First-principles data

| formula | system | method | remark | result |
|---|---|---|---|---|
| hydroxylated monoclinic HfO2(001), with 7.6 bridging OH per nm², after replacing 5.7 OH per nm² by Br | removal of one surface atom as HfBr4(g), 1.05 nm² cell | rev-vdW-DF2//r²SCAN+rVV10 | not checked against measurements; an upper bound | removal energy (at the easiest site found, with any ligands taken from the surface) 3.31 eV |
| pristine Rh(111) | C atom (bonded to H and 2 O) of intact adsorbed HCOOH, adsorbed at a surface density of 1.01 × 10¹⁴ per cm² | PBEsol ΔSCF on r²SCAN+rVV10 geometries | at best metastable, as a reacted form is lower | core-level C 1s binding energy (from the Fermi level, calibrated to one measured line) 287.35 eV |
| aqueous [Ti(C6H4O2)(OH)2(H2O)2] | distorted octahedral, singlet, ligand bound by 2 phenolic O; ligand, in any protonation state: catecholate | ωB97M-V/SMD//B3LYP-D4 with no outer waters | - | intrinsic atomic orbital charge on Ti 1.49 e; intrinsic atomic orbital charge on the catecholate ligand -1.06 e; mean intrinsic atomic orbital charge per water ligand 0.17 e; mean intrinsic atomic orbital charge per hydroxide ligand -0.38 e; intrinsic atomic orbital charge on the most positive H 0.442 e |
| Re(0001) bearing 1.0 terrace Br per nm² | etch step *ReBr + *Br → ReBr2(g) (the Re is an adatom, and takes Br from the terrace), surface area of 1.05 nm² per cell | transition-state theory on RPBE//r²SCAN+rVV10 | not checked against measurements; a higher saddle may lie on the way; the products lie above the transition state | log10 of the rate constant of crossing the barrier in s⁻¹ (25 °C) -2.7; log10 of the rate constant of crossing the barrier in s⁻¹ (250 °C) 3.9; log10 of the rate constant of crossing the barrier in s⁻¹ (600 °C) 7.5 |
| homogeneous gas reaction in which SiF4 and AlH(CH3)2 swap ligands to yield SiHF3 and Al(CH3)2F | - | ωB97X-D3(BJ) | - | Si-H distance (new bond in the first product) 1.46 Å; Si-H Mayer bond order (new bond in the first product) 0.97; Hirshfeld charge on the Si in the first product 0.61 e; Al-F distance (new bond in the second product) 1.67 Å; Al-F Mayer bond order (new bond in the second product) 1.06; Hirshfeld charge on the Al in the second product 0.65 e |
| InGaZnO4 quenched into the amorphous state at 3 K ps⁻¹ | O atom (bonded to 1 Ga and 2 Zn; to 1 Ga and 3 Zn without the defect; 1.93 Å from the defect) at interstitial H (charge +1; as a hydroxyl; nearest metals In at 2.6 Å, Zn at 2.6 Å, In at 2.6 Å, Ga at 2.7 Å and Zn at 2.9 Å) | r²SCAN | such values missed their lab check; a learned potential made the glass; includes a lasting rearrangement of the glass | quadrupole coupling C_Q of ¹⁷O 4.15 MHz; field-gradient asymmetry η 0.69 |
| α-cristobalite SiO2(101) slab with single (Q3) silanols at a coverage of 4.9 nm⁻² | Hf atom (in C12H14Hf; bonded to 10 C, and to O of the surface) of the adsorbed product of the step O-Hf(MeCp)2(OMe)* + H → O-Hf(MeCp)2* + MeOH (earlier: Hf(MeCp)2Me(OMe) binds at O-H and loses Me as CH4), adsorbed at a surface density of 0.61 × 10¹⁴ per cm² | r²SCAN ΔSCF on r²SCAN+rVV10 geometries | not checked against measurements; the product may have lower forms; about the mean of a spin-split line; less sure for a transition metal in a compound | core-level Hf 4f7/2 binding-energy shift (relative to Hf bonded to O and 11 C in gaseous Hf(MeCp)2Me(OMe)) -0.09 eV; initial-state part of the Hf 4f7/2 shift (relative to Hf bonded to O and 11 C in gaseous Hf(MeCp)2Me(OMe)) 0.49 eV; final-state (screening) part of the Hf 4f7/2 shift (relative to Hf bonded to O and 11 C in gaseous Hf(MeCp)2Me(OMe)) -0.58 eV |
| homogeneous gas reaction in which TaCl5 and Al(C2H5)3 swap ligands to yield Ta(C2H5)Cl4 and Al(C2H5)2Cl | - | PBE0-D3(BJ)//ωB97X-D3(BJ) | not checked against measurements | transition-state enthalpy at 298 K (relative to the separated reactants, singlet path, step 2 of 2) -67.1 kJ/mol |